First-principles data

Ba3MoN4 [P-421c]; r2SCAN; density 5.88 g/cm³; energy above competing phases 138 meV/atom; cohesive energy 4.81 eV/atom